When Si vacancy in Hf2Si (I4/mcm) is calculated with DFT (r2SCAN) (remark: this method missed its lab check on diffusion in compounds), the effective formation energy (stoichiometric crystal at 300 °C) is 2.70 eV.

When a vacant Al site on the Al-terminated (11-1) facet of CuAl in the C2/m structure (lowest-energy (1×1) reconstruction found, cell with β = 125°) is calculated with DFT (r2SCAN) (remark: not checked against measurements; this form of the face wouldn't be stable in equilibrium), the effective formation energy (against the bulk, stoichiometric crystal at 300 °C) is 0.21 eV.

We ran DFT (PBEsol) on the Li adatom on Al/Li-terminated L12 Al3Li(111) (top atoms shifted to the lowest form found in the cut's own cell) (remark: not checked against measurements; this form of the face wouldn't be stable in equilibrium) and found that its effective formation energy (against the bulk, stoichiometric crystal at 300 °C) is 0.11 eV.